MACE-MPA-0 (machine-learned potential) predicts that PbBaBO₃Br (P3) (-1.2% biaxial strain in the (0001) plane) has a mean atomic volume of 24.5 Å³/atom.

r2SCAN meta-GGA gives MgSO₄ (I4₁/amd) a shear modulus (VRH average) of 53.44 GPa, a Young's modulus (Voigt–Reuss–Hill average) of 136.9 GPa, an elastic tensor component C11 of 162.0 GPa, an elastic tensor component C12 of 31.46 GPa and an elastic tensor component C13 of 86.74 GPa.